Computed values

C12H9BrO [Cc] / r2SCAN+rVV10 / nearest neighbours (C–H): 1.08 Å / nearest neighbours (C–O): 1.37 Å / nearest neighbours (C–C): 1.39 Å / nearest neighbours (C–Br): 1.90 Å
pyrite-type lead dioxide [Pa-3, cubic] / r2SCAN meta-GGA / sunlight absorbed by an opaque piece: 77 % / daylight through a 10 nm film: 70 % / mean interband ε2 from 800 to 2500 nm: 4.6